Task: estimate the result of a mean-field microkinetic model on r2SCAN+rVV10//rev-vdW-DF2 (worse than guessing on published processes) for rhodium thermal ALD on Rh(211), metal precursor [RhCl(PF₃)₂]2, co-reactant HCOOH (doses: 10 Pa for 2 s then 100 Pa for 10 s, with 5 s purges) (remark: this model missed its lab check; every site acts as a step edge in the model; the slab's lower magnetic state isn't used; unlimited, CVD-like growth from an endless supply of gas, with solid Rh2P favoured; not yet steady).
Answer: net areal density of Rh atoms added per cycle at 400 °C 0.28 atoms/nm²